- C-doped Σ19 (116)[1-10] symmetric tilt grain boundary in bcc W, solute concentration at the boundary of 1 atom/0.62 nm²: PBEsol (remark: only its sign in r2SCAN was checked against measurements) free-surface minus interface segregation energy per solute atom (Rice-Wang, negative = embrittling), with the solute at its as-cleaved surface site -0.19 eV
- W substituting for Si at the (211) twin boundary in C11b MoSi2, one solute atom per 0.85 nm²: PBEsol (remark: not checked against measurements) free-surface minus interface segregation energy per solute atom (Rice-Wang, negative = embrittling), with the solute at its as-cleaved surface site 0.85 eV
- Mo solute atom at the Σ3 (112) symmetric tilt grain boundary about [1-10] in fcc Cu, solute concentration at the boundary of 1 atom/0.63 nm²: PBEsol (remark: only its sign in r2SCAN was checked against measurements) free-surface minus interface segregation energy per solute atom (Rice-Wang, negative = embrittling), with the solute at its as-cleaved surface site 0.77 eV
- lithium at the Σ5 (210)[001] symmetric tilt grain boundary in bcc molybdenum, solute concentration at the boundary of 1 atom/0.89 nm²: r2SCAN (remark: only its sign was checked against measurements) Rice-Wang change in work of separation per solute atom, solute at its most stable site on either fracture surface (negative if embrittling) -1.94 eV, change in work of separation per unit area (solute at its most stable site on either fracture surface) -0.35 J/m2
- In at the Mo(110)/TiN(111) coincidence interface with Ti-terminated TiN, 1 solute per 0.98 nm², 14:13 surface unit cell match, twist angle 0.8°, TiN strain 0.2% and -2.7%: r2SCAN (remark: this method missed its lab check; an idealized interface, with no sites tried inside the TiN) Rice-Wang ΔW_sep per solute, solute retained on the cleaved TiN surface (< 0 embrittling) -0.88 eV, solute effect on work of separation, ΔW_sep per unit area, solute on the TiN cleavage surface -0.14 J/m2
- Ca at the coincidence interface of Cu(111) with β-Si3N4(0001), one solute atom per 0.50 nm², matched at 9:1 surface cells, rotated by 0°, Si3N4 strained by -0.3% and -0.3%: r2SCAN (remark: this method missed its lab check; an idealized interface, with no sites tried inside the Si3N4; the conductor would break within itself first; the fracture surfaces are metastable; includes a transfer of charge that parted faces wouldn't have) Rice-Wang ΔW_sep per solute, solute retained on the cleaved Si3N4 surface (< 0 embrittling) -2.12 eV, solute effect on work of separation, ΔW_sep per unit area, solute on the Si3N4 cleavage surface -0.68 J/m2
- carbon at the Σ5 (210)[001] symmetric tilt grain boundary in fcc gold, solute concentration at the boundary of 1 atom/0.76 nm²: RPBE (remark: only its sign in r2SCAN was checked against measurements) free-surface minus interface segregation energy per solute atom (Rice-Wang, negative = embrittling), with the solute at its as-cleaved surface site -0.30 eV
- In at the Σ5 (001) twist GB in fcc Rh, solute concentration at the boundary of 1 atom/0.72 nm²: r2SCAN (remark: only its sign was checked against measurements) Rice-Wang change in work of separation per solute atom, solute at its most stable site on either fracture surface (negative if embrittling) -0.79 eV, change in work of separation per unit area (solute at its most stable site on either fracture surface) -0.18 J/m2
- Mg substituting for Si at the (113) twin boundary in C54 TiSi2, one solute atom per 0.72 nm², with a the shortest axis and c the longest: PBEsol (remark: not checked against measurements; the fracture surfaces are metastable) free-surface minus interface segregation energy per solute atom (Rice-Wang, negative = embrittling), with the solute at its as-cleaved surface site -0.33 eV
- interfacial N in the Ir(111)/Si3N4(0001) coincidence interface (beta polymorph of Si3N4), 1 solute per 1.60 nm², 25:3 surface unit cell match, twist angle 30°, Si3N4 strain 3.2% and 3.2%: r2SCAN (remark: this method missed its lab check; an idealized interface, with no sites tried inside the Si3N4; may include a gain of the host's own; the fracture surfaces are metastable) change in Griffith work of interfacial separation per solute atom (Rice-Wang, negative if embrittling), solute on the iridium fracture surface -0.41 eV, ΔW_sep (solute on the Ir fracture surface) -0.04 J/m2
- interfacial W in the Cu(111)/Ti-TiN(111) coincidence interface (Ti-terminated TiN), 1 solute per 0.66 nm², 4:3 surface unit cell match, twist angle 30°, TiN strain -2.4% and -2.4%: RPBE (remark: the same calculation in r2SCAN missed its lab check; an idealized interface, with no sites tried inside the TiN; the conductor would break within itself first) Rice-Wang ΔW_sep per solute, solute retained on the cleaved TiN surface (< 0 embrittling) 1.52 eV
- Mn occupying Al sites at the coincidence-lattice interface of RuAl(110) against N-terminated TiN(111), 1 solute per 1.64 nm², 13:21 surface unit cell match, twist angle 11.3°, TiN strain 1.7% and -1.2%: r2SCAN (remark: this method missed its lab check; an idealized interface, with no sites tried inside the TiN; the host has moments that may be an artifact) Rice-Wang ΔW_sep per solute, solute retained on the cleaved RuAl surface (< 0 embrittling) 0.09 eV, solute effect on work of separation, ΔW_sep per unit area, solute on the RuAl cleavage surface 0.01 J/m2
- Ta_W substitutional defect at the (103) symmetric [010]-tilt grain boundary in C11b WSi2, solute concentration at the boundary of 1 atom/1.00 nm²: r2SCAN (remark: not checked against measurements) Rice-Wang change in work of separation per solute atom, solute at its most stable site on either fracture surface (negative if embrittling) -0.26 eV, change in work of separation per unit area (solute at its most stable site on either fracture surface) -0.04 J/m2, segregation energy at the free surface for the solute in its preferred site on either fracture surface, zero at a substitutional site in bulk WSi2 (negative = segregates) -0.37 eV
- P substituting for Al at the coincidence interface of Al3Sc(111) with N-terminated wurtzite AlN(000-1), one solute atom per 1.16 nm², matched at 4:13 surface cells, rotated by 13.9°, AlN strained by 3.2% and 3.2%: r2SCAN (remark: this method missed its lab check; an idealized interface, with no sites tried inside the AlN; the fracture surfaces are metastable; the conductor would break within itself first) Rice-Wang ΔW_sep per solute, solute retained on the cleaved Al3Sc surface (< 0 embrittling) -1.03 eV, solute effect on work of separation, ΔW_sep per unit area, solute on the Al3Sc cleavage surface -0.14 J/m2
- B-substituted Si site at the coincidence heterointerface of Si-terminated CoSi2(111) with body-centered cubic Ta(110), one solute per 1.22 nm² of interface, lattice-matched at 5:8 surface cells with a 24.7° twist, mismatch strain of 0.5% and -1.5% taken up by Ta: r2SCAN (remark: this method missed its lab check; an idealized interface, with no sites tried inside the Ta; the conductor would break within itself first) change in Griffith work of interfacial separation per solute atom (Rice-Wang, negative if embrittling), solute on the tantalum fracture surface 0.88 eV, ΔW_sep (solute on the Ta fracture surface) 0.12 J/m2
- H in an interstitial site at the (11-22) twin boundary of WC-structured TaN, solute concentration at the boundary of 1 atom/0.84 nm²: PBEsol (remark: not checked against measurements) Rice-Wang change in work of separation per solute atom, solute at its most stable site on either fracture surface (negative if embrittling) -0.58 eV
- Ru at the coincidence interface of Mo(110) with bcc Ta(110), one solute atom per 0.63 nm², matched at 9:8 surface cells, rotated by 19.5°, Ta strained by 1.1% and 1.1%: RPBE (remark: the same calculation in r2SCAN missed its lab check; an idealized interface, with no sites tried inside the Ta; an atom of the conductor has entered the other material) change in Griffith work of interfacial separation per solute atom (Rice-Wang, negative if embrittling), solute on the molybdenum fracture surface -0.08 eV
- Mo at the Σ9 (221)[1-10] symmetric tilt grain boundary in fcc Ir, one solute atom per 0.89 nm²: PBEsol (remark: only its sign in r2SCAN was checked against measurements) Rice-Wang change in work of separation per solute atom, solute at its most stable site on either fracture surface (negative if embrittling) -0.20 eV
- Zr incorporated on the Si sublattice where Si-terminated CoSi2(111) meets Ta-terminated WC-type TaN(0001) in a coincidence lattice, 1 solute per 0.86 nm², 7:12 surface unit cell match, twist angle 10.9°, TaN strain -2.2% and -2.2%: r2SCAN (remark: this method missed its lab check; an idealized interface, with no sites tried inside the TaN; the conductor would break within itself first) Rice-Wang ΔW_sep per solute, solute retained on the cleaved CoSi2 surface (< 0 embrittling) 0.29 eV, solute effect on work of separation, ΔW_sep per unit area, solute on the CoSi2 cleavage surface 0.05 J/m2
- Zr at the coincidence interface of Mo(110) with Ta-terminated WC-type TaN(0001), one solute atom per 1.05 nm², matched at 15:14 surface cells, rotated by 0.4°, TaN strained by 1.4% and -0.7%: r2SCAN (remark: this method missed its lab check; an idealized interface, with no sites tried inside the TaN; the host has moments that may be an artifact) Rice-Wang ΔW_sep per solute, solute retained on the cleaved TaN surface (< 0 embrittling) -0.36 eV, solute effect on work of separation, ΔW_sep per unit area, solute on the TaN cleavage surface -0.05 J/m2
- P_Al at the RuAl(110)//Ti(0001) CSL interface, one solute per 1.26 nm² of interface, lattice-matched at 10:18 surface cells with a 5.3° twist, mismatch strain of -2.2% and -4.2% taken up by Ti: r2SCAN (remark: this method missed its lab check; an idealized interface, with no sites tried inside the Ti; the conductor would break within itself first) change in Griffith work of interfacial separation per solute atom (Rice-Wang, negative if embrittling), solute on the titanium fracture surface 1.31 eV, ΔW_sep (solute on the Ti fracture surface) 0.17 J/m2
- As incorporated on the Si sublattice where Si-terminated NiSi2(111) meets Ta-terminated WC-type TaN(0001) in a coincidence lattice, 1 solute per 0.88 nm², 7:12 surface unit cell match, twist angle 10.9°, TaN strain -1% and -1%: PBEsol (remark: the same calculation in r2SCAN missed its lab check; an idealized interface, with no sites tried inside the TaN; the conductor would break within itself first) Rice-Wang ΔW_sep per solute, solute retained on the cleaved TaN surface (< 0 embrittling) -1.98 eV
- Mo at the coincidence-site-lattice interface Ru(0001)/β-Si3N4(0001), 1 solute per 1.58 nm², 25:3 surface unit cell match, twist angle 30°, Si3N4 strain 2.6% and 2.6%: PBEsol (remark: the same calculation in r2SCAN missed its lab check; an idealized interface, with no sites tried inside the Si3N4; the fracture surfaces are metastable; includes a transfer of charge that parted faces wouldn't have) Rice-Wang ΔW_sep per solute, solute retained on the cleaved Si3N4 surface (< 0 embrittling) 1.99 eV
- Mg_Ni substitution at the CSL Σ9 (221)[1-10] symmetric tilt boundary in NiAl (CsCl structure), solute concentration at the boundary of 1 atom/0.74 nm²: PBEsol (remark: not checked against measurements; the cut leaves faces that lie above the crystal's plain ones) Rice-Wang change in work of separation per solute atom, solute at its most stable site on either fracture surface (negative if embrittling) -2.01 eV